First-principles data

Crystal  System  Functional  Remark  Result
fragmentation of surface-bound CH3N(CH3)CHCH2 into N(CH3)2 and CH2CH adsorbates on NiSi(010) (Ni and Si in the terminating layer, unit cell edges b < a < c)  -  rev-vdW-DF2  not checked against measurements  surface reaction energy ΔE, each adsorbate in its own cell -0.35 eV
the reaction N2H4* → NH2NH* + H* on Ru(0001) precovered with 5.9 CH3 per nm²  1.02 nm² cell  RPBE//rev-vdW-DF2  not checked against measurements  surface reaction energy ΔE, each adsorbate in its own cell -0.58 eV
CHC(a) → CH(a) + C(a), NiAl(100), Al termination  -  optB88-vdW//rev-vdW-DF2  not checked against measurements  surface reaction energy ΔE, each adsorbate in its own cell -0.81 eV
reaction Cu(acac)* → Cu* + acac* on Al/Cu-terminated θ-CuAl2(101)  acac: acetylacetonate  optB88-vdW//rev-vdW-DF2  this method puts whole depositions too far uphill  surface reaction energy ΔE, each adsorbate in its own cell -0.21 eV
clean W(110)  reaction Me* → CH2* + H* (ligand's decomposition on a metal; following CH4 → Me* + H), surface supercell of 1.13 nm²  RPBE//r²SCAN+rVV10  not checked against measurements  energy change of the reaction -0.25 eV; ΔE_rxn, product at the best site found -0.37 eV
SiHN(CH2CH(CH3)(O))(CH3)2* → dmap* + SiH* on Ni(111)  dmap: 1-dimethylamino-2-propoxide  rev-vdW-DF2  not checked against measurements  surface reaction energy ΔE, each adsorbate in its own cell -0.40 eV
SiH3Cl* → SiH3* + Cl* on Ni-precovered, Si-terminated NiSi2(111) (15.6 Ni/nm²)  A = 1.15 nm²  r²SCAN+rVV10//rev-vdW-DF2  not checked against measurements  surface reaction energy ΔE, each adsorbate in its own cell -0.24 eV
the reaction cyclo[CH(O)CHCHCH2CHCH]* + O* → cyclo[CH(O)CHCHCHCHCH]* + OH* on Rh(100)  -  optB88-vdW//rev-vdW-DF2  not checked against measurements  surface reaction energy ΔE, each adsorbate in its own cell -0.40 eV
SiHCl3* → SiCl3* + H* on F-precovered, Si-terminated Mo3Si(110) (14.8 F/nm²)  A = 1.35 nm²  RPBE//rev-vdW-DF2  not checked against measurements; the surface itself rearranges; the layer rearranges into a lower form than its reference; the layer rearranges into a higher form than its reference, and a lower one may exist; the layer has a lower arrangement that the search missed; may include a further rebuilding of the surface  surface reaction energy ΔE, each adsorbate in its own cell 1.27 eV
Cl–H bond scission in adsorbed HCl on Ir(111) with a Cl precoverage of 7.8 × 10^14 cm⁻²  A = 1.03 nm²  RPBE//rev-vdW-DF2  not checked against measurements; the search may have missed a lower arrangement of the layer  surface reaction energy ΔE, each adsorbate in its own cell 0.58 eV
hydroxylated hexagonal La2O3(0001) (10.0 OH nm⁻²)  reaction O-H* + O-Ta(NtBu)(NEt2)2* → (O)2Ta(NtBu)(NEt2)* + HNEt2 (later ligand exchange; following O-H* + Ta(NtBu)(NEt2)3 → O-Ta(NtBu)(NEt2)2* + HNEt2; the grafted Ta is bonded to one O and one OH of the surface), surface supercell of 1.20 nm²  RPBE//r²SCAN+rVV10  not checked against measurements  E_rxn to the isolated products, best site sampled -1.16 eV
reaction Si2H6* → 2 SiH3* on Si-terminated NbSi2(10-12) precovered with 3.9 N(CH3)2 per nm²  A = 1.53 nm²  r²SCAN+rVV10//rev-vdW-DF2  not checked against measurements; the layer rearranges into a higher form than its reference, and a lower one may exist; an adsorbed state may be short-lived  surface reaction energy ΔE, each adsorbate in its own cell -0.70 eV